Relaxed structures from a DFT study of Mg on B's site next to Si on B's site in BN (F-43m)

They can include metastable forms, forms that only their symmetry keeps from distorting, and reference structures, such as a clean host or a free molecule. Many lattices were held, and may come from another functional. Learned potentials proposed many of the starting structures, and made any amorphous part.

A supercell with the defect (106 B, 1 Mg, 108 N and 1 Si atoms, charge +1, net moment 1 μB), relaxed in HSE06:
216
Lattice="0 10.8294 0 -10.8294 0 0 0 0 10.8294" pbc="T T T"
B -3.606 0.005 0.002
B -1.801 9.027 0.002
N -9.929 0.905 0.9
N -6.317 0.911 0.894
N -2.703 0.902 0.9
N -8.124 2.705 0.901
N -4.507 2.697 0.891
N -0.9 2.704 0.899
N -9.927 4.508 0.902
N -6.316 4.494 0.885
N -2.698 4.503 0.892
N -8.125 6.314 0.897
N -4.494 6.313 0.884
N -0.895 6.314 0.892
N -9.946 8.125 0.883
N -6.316 8.125 0.896
N -2.701 8.123 0.897
N -8.127 9.945 0.884
N -4.509 9.932 0.898
N -0.903 9.93 0.9
B -9.03 0.012 1.799
B -5.412 0.02 1.788
B -1.803 0.002 1.801
B -7.221 1.807 1.801
B -3.603 1.803 1.798
B -0.001 1.805 1.801
B -9.029 3.601 1.8
B -5.406 3.586 1.787
B -1.799 3.603 1.798
B -7.22 5.376 1.769
B -3.589 5.399 1.786
B -0.003 5.406 1.797
B -9.068 7.22 1.761
B -5.375 7.22 1.767
B -1.79 7.215 1.788
B -3.603 9.028 1.799
B -0.009 9.03 1.799
B -7.221 9.069 1.761
N -6.244 6.246 2.639
N -8.209 8.191 2.62
N -8.127 0.91 2.702
N -4.507 0.907 2.702
N -0.903 0.905 2.703
N -9.928 2.705 2.705
N -6.316 2.703 2.703
N -2.696 2.696 2.699
N -8.123 4.507 2.706
N -4.49 4.46 2.669
N -0.895 4.504 2.7
N -9.932 6.314 2.704
N -2.668 6.311 2.669
N -4.508 8.122 2.701
N -0.9 8.124 2.704
N -9.945 9.945 2.702
N -2.704 9.929 2.705
N -6.316 9.965 2.675
B -7.226 0.02 3.603
B -3.596 0.016 3.604
B -0.008 0.013 3.606
B -9.028 1.807 3.608
B -5.411 1.805 3.607
B -1.798 1.804 3.605
B -7.217 3.6 3.612
B -3.59 3.586 3.599
B -0.006 3.597 3.606
B -5.345 5.344 3.581
B -9.061 5.376 3.609
B -1.791 5.402 3.599
Si -7.23 7.231 3.599
B -3.575 7.18 3.571
B -0.007 7.22 3.608
B -1.802 9.028 3.605
B -9.068 9.069 3.608
B -5.401 9.092 3.58
N -4.361 6.168 4.36
N -9.935 0.911 4.512
N -6.316 0.905 4.512
N -2.698 0.909 4.51
N -8.126 2.702 4.513
N -4.506 2.701 4.51
N -0.896 2.696 4.511
N -9.944 4.494 4.513
N -6.313 4.5 4.516
N -2.669 4.474 4.506
N -0.902 6.316 4.512
N -9.933 8.125 4.513
N -2.704 8.122 4.514
N -6.364 8.34 4.464
N -0.901 9.932 4.511
N -8.154 9.965 4.513
N -4.492 9.953 4.514
N -8.191 6.246 4.585
B -9.041 0.02 5.417
B -5.409 0.018 5.42
B -1.785 0.022 5.408
B -7.222 1.805 5.418
B -3.603 1.808 5.415
B -0.001 1.805 5.414
B -9.042 3.585 5.423
B -5.411 3.6 5.418
B -1.791 3.593 5.412
B -3.577 5.372 5.377
B -0.01 5.408 5.419
B -1.801 7.221 5.416
B -0.004 9.032 5.419
B -7.249 9.092 5.427
B -3.559 9.078 5.409
B -7.248 5.343 5.484
B -9.062 7.22 5.453
Mg -5.33 7.21 5.5
N -8.127 0.907 6.322
N -4.506 0.909 6.323
N -0.897 0.908 6.321
N -9.938 2.697 6.322
N -6.319 2.701 6.323
N -2.703 2.705 6.319
N -8.16 4.46 6.339
N -4.515 4.506 6.314
N -0.903 4.508 6.32
N -9.945 6.313 6.335
N -2.706 6.321 6.315
N -8.129 8.121 6.321
N -0.902 8.126 6.322
N -9.931 9.932 6.32
N -6.315 9.953 6.336
N -2.668 9.967 6.333
N -6.47 6.167 6.468
N -4.303 8.344 6.525
B -10.827 0.005 7.223
B -7.225 0.016 7.233
B -3.598 0.026 7.231
B -9.03 1.803 7.226
B -5.414 1.808 7.226
B -1.801 1.81 7.222
B -7.23 3.585 7.239
B -3.61 3.608 7.219
B -0.005 3.605 7.224
B -9.043 5.399 7.24
B -1.804 5.409 7.222
B -0.008 7.219 7.232
B -9.03 9.028 7.226
B -1.782 9.037 7.23
B -5.452 5.372 7.251
B -7.258 7.18 7.254
B -3.561 7.22 7.267
B -5.42 9.077 7.269
N -9.929 0.902 8.125
N -6.319 0.909 8.131
N -2.7 0.911 8.129
N -8.13 2.696 8.133
N -4.51 2.705 8.126
N -0.903 2.706 8.125
N -9.937 4.503 8.131
N -2.708 4.511 8.121
N -4.514 6.321 8.123
N -0.905 6.314 8.128
N -9.932 8.123 8.128
N -6.315 8.122 8.124
N -8.124 9.929 8.125
N -0.895 9.934 8.129
N -6.323 4.474 8.16
N -8.16 6.31 8.161
N -2.671 8.139 8.158
N -4.496 9.966 8.16
B -9.028 0.002 9.026
B -5.421 0.021 9.043
B -1.8 0.005 9.029
B -7.224 1.804 9.03
B -3.607 1.81 9.027
B -0.001 1.805 9.026
B -9.031 3.603 9.03
B -5.417 3.593 9.038
B -1.805 3.607 9.024
B -7.23 5.402 9.038
B -3.607 5.409 9.024
B -0.004 5.408 9.029
B -9.041 7.214 9.039
B -5.413 7.221 9.027
B -1.788 7.212 9.041
B -10.827 9.027 9.028
B -7.224 9.028 9.027
B -3.598 9.037 9.046
N -8.125 0.904 9.926
N -4.508 0.908 9.932
N -0.901 0.904 9.928
N -9.93 2.704 9.929
N -6.318 2.696 9.932
N -2.704 2.706 9.925
N -8.129 4.504 9.934
N -4.509 4.508 9.925
N -0.903 4.508 9.926
N -9.937 6.314 9.934
N -6.317 6.315 9.927
N -2.701 6.315 9.924
N -8.125 8.123 9.929
N -4.507 8.126 9.927
N -0.9 8.125 9.929
N -9.928 9.93 9.926
N -6.318 9.932 9.927
N -2.7 9.934 9.934
B -7.223 0.012 10.821
B -0.001 0.002 10.828
B -9.028 1.805 10.828
B -5.415 1.805 10.828
B -1.803 1.805 10.828
B -7.222 3.597 10.823
B -3.605 3.605 10.824
B -0.001 3.605 10.828
B -9.032 5.406 10.826
B -5.409 5.408 10.819
B -1.8 5.408 10.825
B -7.221 7.22 10.822
B -3.597 7.219 10.821
B -0.007 7.216 10.822
B -9.03 9.03 10.82
B -5.409 9.032 10.824
